First-principles data

At the r2SCAN with semicore states level, an O atom (bonded to 1 Ga and 2 Zn at 1.82 to 1.99 Å) in a-GaZnO (Ga:Zn = 1:2) (pristine structure from quench run 6) (remark: such values missed their lab check; a learned potential made the glass) shows a quadrupole coupling C_Q of ¹⁷O of 4.34 MHz.

At the HSE06 level, a F substitutional on O paired with a Si substitutional on Ge in α-quartz GeO2 in P3121 (charge 0, spin 1/2, about C1 symmetry, nucleus: O with 1 Si at 1.62 Å and 1 Ge at 1.75 Å, 3.49 Å from the atom with the most spin) (remark: this charge is never the stable one) shows a net p spin on the atom (in its PAW sphere) of 0.002 electrons.

According to RPBE, Nb segregant at the Ta-terminated Cu(111)/WC-type TaN(0001) coincidence interface (Γ = 1/0.66 atoms/nm², 4:3 interface supercell, twisted by 30°, TaN lattice strained -0.6% and -0.6%) (remark: not checked against measurements; an idealized interface, with no sites tried inside the TaN) has a segregation energy from a substitutional site in bulk Cu (negative if bound) (most stable site) of -0.80 eV.

According to r2SCAN+rVV10, the etch step (*Ge)GeHCl2 → *GeCl + GeHCl(g) (GeHCl leaving) on (111) surface of germanium with every outermost atom terminated by a single hydrogen atom (simulation box with 1.25 nm² in-plane area) (remark: this method missed its lab check on barriers; a lower path may exist; the saddle may be that of another motion) has an activation barrier of 1.42 eV, a reverse barrier (from an intermediate) of 0.41 eV and an overall barrier (largest rise from any state to a later one, desorption included) of 1.78 eV.

At the B3LYP-D4/C-PCM level, the first intermediate in the aqueous cleavage of the Al-P bond of AlCl2(H2O)-PH2 (a cluster model of AlP) by H3PO4 (3 further explicit waters, etchant at 1 mol/L, a path on which the metal first binds the new group; at this point: with the bond whole and no new group other than water on the metal) shows a Al-P distance (bond to the leaving group) of 2.559 Å.

According to RPBE + harmonic transition-state theory on rescaled rev-vdW-DF2 geometries and vibrations, inward diffusion of F at the stepped Mo(321) surface (the most weakly bound atom of an adsorbed layer of 10.8 F atoms/nm² (6 per cell), with the others left on the surface, from its most stable site on the surface to that up to 2.15 Å deep) (remark: not checked against measurements; a lower route may have been missed) has a log10 of the rate constant in s⁻¹ (200 °C) of -41.6, a log10 of the rate constant in s⁻¹ (300 °C) of -32.2 and a log10 of the rate constant in s⁻¹ (400 °C) of -25.5.

At the rev-vdW-DF2 level, the band of the Hf-O stretch of O bonded to Hf and three La (mixed with the La-O stretch of O bonded to Hf and three La; one mode per cell) at the reacting site before the step O-H* + O-HfCl3* → (O)2HfCl2* + HCl (earlier: HfCl4 binds at O-H and loses Cl as HCl) on hydroxylated hexagonal La2O3(0001) surface with 10.0 OH/nm² (computational cell 1.2 nm² in area) (remark: such values missed their lab check in r2SCAN+rVV10; one of several forms of this termination) shows a harmonic wavenumber of 634 cm-1.

According to r2SCAN, H_i near the interface between amorphous Al2O3 and β-Ga2O3(-201) (z = 4.2 Å into a-Al2O3 (z = 0 at interface 2), nearest bonded atoms 1 O at q = +1 and 2 Al at q = -1) (remark: one site in one model; a metastable level in HSE06; its depth differs with its charge; the same calculation in HSE06 missed its lab check) has a transition level above valence band of β-Ga2O3 (0/-1) of 2.64 eV.

According to PBEsol on r2SCAN geometries, an extra Mg atom in hydrogenated amorphous carbon (a-C:H) with 36% H (charge 0, mean over cells' lowest sites) (remark: not checked against measurements; the glass is a bond-switching model; the glass settled further in some cells) has a solution energy (against bulk Mg) of 1.15 eV and a solution energy (against a free Mg atom) of -0.56 eV.

According to RPBE, a lone In ad-atom directly on NiAl(110), with no layer in between (remark: the same calculation in r2SCAN+rVV10 missed its lab check on metal adatoms) has an adsorption energy from the free atom (negative if bound) of -2.196 eV.

At the r2SCAN+rVV10//rev-vdW-DF2 level, SiH3SiH2 adsorbed on Si-terminated IrSi(011) (axes b < a < c) precovered with 4.4 PF3 per nm² (slab area 1.57 × 10⁻¹⁴ cm² per cell) (remark: the same calculation in rev-vdW-DF2 missed its lab check on clean surfaces; the surface itself rearranges; a bond is so stretched that an adsorbate may be little more than its pieces) shows a formation energy (against SiH4(g) and H2(g)) of -0.89 eV.

At the rev-vdW-DF2//r2SCAN+rVV10 level, the reaction C5H5* → C5H4* + H* (ligand's decomposition on a metal; following CpH → C5H5* + H) on bare Cu(111) (0.88 nm² cell) shows an activation barrier of 1.87 eV and a reverse barrier of 0.71 eV.

According to r2SCAN on HSE06 geometries, a Ru substitutional on Al in AlN (aluminum nitride) (charge +2, spin 1/2, about Cs symmetry, nucleus: N with 3 Al at 1.95 to 1.96 Å and 1 Ru at 1.96 Å, 1.96 Å from the atom with the most spin) (remark: in a test radical the isotropic part was over 25% off the all-electron value) has an isotropic ¹⁴N hyperfine coupling a of 2.73 MHz and an axial ¹⁴N hyperfine coupling b (A∥ = a + 2b) of 4.09 MHz.

According to HSE06 on r2SCAN geometries, an O atom (bonded to 1 In and 3 Zn; 2.82 Å from the defect) at an O vacancy (charge +2; the missing O was bonded to 1 In and 3 Zn; nearest metals Zn at 1.9 Å, Zn at 2.1 Å, In at 2.5 Å, Zn at 2.6 Å and Zn at 3.1 Å) in amorphous In-Ga-Zn oxide (In:Ga:Zn = 2:1:3) (remark: such values missed their lab check; a learned potential made the glass) has a quadrupole coupling C_Q of ¹⁷O of -1.73 MHz.

According to LAK on r2SCAN geometries, ZnO (P63mc) with As on 1.39% of the Zn sites (5.9×10²⁰ cm⁻³) (periodic array of neutral dopants, at the undoped r2SCAN lattice, site symmetry m, no spin-orbit coupling) (remark: not checked against measurements; another form is close in energy, and other methods may prefer it) has a shift of the valence band edge on doping (aligned at the host's cores) of 0.006 eV, a spectral weight kept by the valence band edge of 90 %, a share of the valence band edge on As of 0.1 %, a shift of the conduction band edge on doping (aligned at the host's cores) of 0.144 eV, a spectral weight kept by the conduction band edge of 86 % and a share of the conduction band edge on As of 3.7 %.

According to RPBE//rev-vdW-DF2, cyclo-CH(SiH3)CHCHCHCH_ads at the Si/Ti-terminated Ti5Si3(0001) surface (remark: the same calculation in rev-vdW-DF2 missed its lab check; the program warned about an electronic state; some starts fell apart, so it may be short-lived) has an adsorption energy (negative if bound) of -1.64 eV and a formation energy (against SiH4(g), CH4(g) and H2(g)) of 5.04 eV.

According to G0W0@r2SCAN + r2SCAN relaxation energies, a Zr substitutional on Al in ordered Ga0.75Al0.25P in P-43m (atomically ordered alloy) (remark: less sure for a partly filled d or f shell; not converged with the cell's size; not checked against measurements) has a transition level above valence band (+1/0) of 1.67 eV.

At the RPBE level, a single Nb adatom on the Ti(0001) surface (remark: the same calculation in r2SCAN+rVV10 missed its lab check on metal adatoms; functionals disagree on its spin) shows an adsorption energy from the free atom (negative if bound) of -4.957 eV.

According to CCSD(T)//ωB97X-D3(BJ), the gas-phase reaction Si(CH3)4 + CH3OH → Si(CH3)3(OCH3) + CH4 (remark: the same calculation in ωB97M-V missed its lab check on activation energies) has an activation enthalpy at 298 K (from separated reactants, singlet path) of 189.3 kJ/mol.

According to r2SCAN with HSE06 band edges, an Y substitutional on Ti in anatase TiO2 in I41/amd (optimal growth conditions for doping, Y at -8.46 eV and Ti at -7.8 eV on a chemical-potential scale where the pure elements are 0) (remark: not checked against measurements) has a formation energy with Fermi level at valence band top (charge +2) of 1.50 eV, a formation energy with Fermi level at valence band top (charge +1) of 2.13 eV and a formation energy with Fermi level at valence band top (charge 0) of 3.05 eV.

At the r2SCAN on HSE06 geometries level, a N substitutional on O paired with a Sn substitutional on Hf in baddeleyite-type HfO2 (charge +2, spin 1/2, on the O site with 3 Hf at a mean 2.08 Å, about C1 symmetry, nucleus: O with 3 Hf at 2.05 to 2.11 Å, 2.71 Å from the atom with the most spin) shows a quadrupole coupling eQVzz/h of ¹⁷O of -0.76 MHz and a net spin on the atom (in its Voronoi cell) of 0.031 electrons.

At the HSE06 level, a Zn substitutional on Ga paired with the Li interstitial in GaN (gallium nitride) (ground-state configuration in each charge state) (remark: not checked against measurements) shows a relaxation volume (charge 0) of 5.7 Å³, a slope of the formation energy with tensile biaxial strain in the (001) plane (charge 0) of -116 meV/%, a slope of the formation energy with tensile strain under uniaxial stress along [100] (charge 0, minimum over orientations) of -42 meV/% and a slope of the formation energy with tensile strain under uniaxial stress along [100] (charge 0, maximum over orientations) of -34 meV/%.

According to HSE06, F-decorated O vacancy near the interface of amorphous HfO2 on amorphous SiO2 (2.0 Å deep in a-HfO2, measured from interface 1) (remark: one site in one model; shallow levels aren't counted) has a stable charge across the gap of amorphous HfO2 of 1 e.

According to HSE06-D3(BJ) on r2SCAN+rVV10 geometries, a SnSSe (Se-Sn-S from the bottom) on SnS2 bilayer in AbC AbC stacking (stacking sequence read from the bottom up, capital letters denote anions, lattice-matched by strain) (remark: not checked against measurements) has an electrostatic potential step (vacuum above minus below) of -273.7 mV.

According to rev-vdW-DF2, H2 adsorbed on Rh(111) precovered with 11.9 F per nm² (1.01 nm² cell) (remark: a rough estimate, and no saddle) has an energy to press the molecule through the layer, relative to the gas of 0.21 eV.

At the r2SCAN ΔSCF level, the nearest metal to an H on metal at interstitial H (charge -1) in a-InGaZnO (In:Ga:Zn = 5:1:3) (remark: not checked against measurements; a learned potential made the glass; without the cell's charged background, about 0.2 eV higher per unit of positive charge; some sites include a lasting rearrangement of the glass; most sites probably have a lower form) shows a core-level Zn 2p binding-energy shift (relative to its element's mean in the defect-free film, lowest of 11 sites where that is Zn) of -0.30 eV, a core-level Zn 2p binding-energy shift (relative to its element's mean in the defect-free film, highest of 11 sites where that is Zn) of 0.18 eV, a core-level Zn 2p binding-energy shift (relative to its element's mean in the defect-free film, mean over the 4 sites where it's bonded to 3 O and 1 H) of -0.02 eV and a core-level Zn 2p binding-energy shift (relative to its element's mean in the defect-free film, mean over the 7 sites where it's bonded to 4 O and 1 H) of -0.05 eV.

According to RPBE on r2SCAN geometries, vacancy-mediated Sn diffusion in MoP (molybdenum phosphide) in P-6m2 (substitutional on the P site, paired with V_P) (remark: not checked against measurements) has a solute-vacancy binding energy (positive if they attract) of 0.08 eV.

At the r2SCAN level, a Ga atom (neighbours O at 1.83, 1.87 and 1.91 Å; H at 1.65 Å; nearest metal Zn at 2.89 Å; 1.65 Å from the defect) at an O vacancy holding one H (charge -1; as H on metal; the missing O was bonded to 2 Ga and 1 Zn; nearest metals Ga at 1.4 Å, Zn at 1.8 Å, Ga at 2.2 Å, Ga at 3.1 Å and Ga at 3.2 Å) in amorphous Ga-Zn oxide (Ga:Zn = 2:1) (remark: such values missed their lab check; a learned potential made the glass; metals trap two of the electrons) shows a quadrupole coupling C_Q of ⁷¹Ga of 25.9 MHz and a field-gradient asymmetry η of 0.58.

According to ωB97X-D3(BJ), the product complex of the gas-phase ligand exchange Sb(N(CH3)2)3 + Zn(C2H5)2 → Sb(N(CH3)2)2(C2H5) + Zn(N(CH3)2)(C2H5) (total electron spin 0) has a Zn-N distance (bond that the reaction forms) of 1.93 Å and a Zn-N Mayer bond order (bond that the reaction forms) of 0.62.

At the r2SCAN on HSE06 geometries level, a Ga substitutional on Sn paired with a Sb substitutional on Sn in rutile SnO2 in P42/mnm (charge +1, spin 1/2, about Cs symmetry, nucleus: O with 1 Ga at 1.99 Å and 2 Sn at 2.07 Å, 2.8 Å from the atom with the most spin, mean of 2 alike) shows a quadrupole coupling eQVzz/h of ¹⁷O of 5.83 MHz and a net spin on the atom (in its Voronoi cell) of 0.049 electrons.

At the r2SCAN+rVV10 on rev-vdW-DF2 geometries level, an ordered monolayer of the phosphonic acid C6H2F5O3P (R-PO(OH)2 → RPO3H* + ½ H2, R = pentafluorophenyl) on pristine (111) facet of Pt (packing density 3.75 molecules/nm², 2 per supercell) (remark: not checked against measurements) shows a work function of the uncoated surface of 5.84 eV.

At the rev-vdW-DF2 level, the reaction Al(CH3CH(CH2)CH3)* + H* → Al* + CH3CH(CH3)CH3* on Al/Cu-terminated η2-CuAl(001) (axes b < c < a) (remark: this method missed its lab check; a lower minimum lies just before the saddle) shows an activation barrier from the separately adsorbed reactants of 1.27 eV.